First-principles data

Li2P2S6 (space group C2/m, no. 12) by r2SCAN meta-GGA (remark: has imaginary modes) => most negative phonon frequency -16 cm⁻¹, ω_max 670 cm⁻¹, highest longitudinal-optic mode frequency at the Brillouin zone centre 670 cm⁻¹
Mg4(CN2)N2 (space group Pnma) by r2SCAN meta-GGA (remark: has imaginary modes) => electronic part of the relative permittivity (εel) 4.31, optical index n 2.08, Δn 0.163, sub-bandgap reflectance 0.122, electronic polarizability 12.5 Å³ per formula unit, frequency of the highest polar LO mode 2159 cm⁻¹
Al5O3N3 (space group Pmm2), electrons by r2SCAN + SOC => Seebeck coefficient (1e+18 cm⁻³ doping, 300 K) -447 uV/K, Seebeck coefficient (1e+19 cm⁻³ doping, 300 K) -256 uV/K, Seebeck coefficient (1e+20 cm⁻³ doping, 300 K) -101 uV/K, Seebeck coefficient (1e+21 cm⁻³ doping, 300 K) -34 uV/K
Zn2PtO4 (space group P4_322, no. 95), mobile electrons by r2SCAN + SOC => Seebeck coefficient (1e+18 cm⁻³ doping, 300 K) -579 uV/K, Seebeck coefficient (1e+19 cm⁻³ doping, 300 K) -382 uV/K, Seebeck coefficient (1e+20 cm⁻³ doping, 300 K) -196 uV/K, Seebeck coefficient (1e+21 cm⁻³ doping, 300 K) -54 uV/K
LaAuSn (space group P63mc) by r2SCAN meta-GGA => root-mean-square displacement of La along one axis at 298 K 0.098 Å, root-mean-square displacement of Au along one axis at 298 K 0.141 Å, root-mean-square displacement of Sn along one axis at 298 K 0.096 Å
Y6MoO12 (space group R-3, no. 148), at 600 K by r2SCAN meta-GGA => median mean free path of heat-carrying phonons 14 nm, median phonon group velocity (heat-carrying modes) 3.4 km s⁻¹, median phonon lifetime (heat-carrying modes) 3.2 ps
SrFeSn(PO4)3 (space group R-3, no. 148) by r2SCAN+U and HSE06 => static dielectric constant κ 10.3
chalcopyrite ZnGeSb2, at 600 K by r2SCAN+rVV10 => κL along a 7.4 W/mK, κL along b 7.4 W/mK, lattice thermal conductivity along the c axis 7.1 W/mK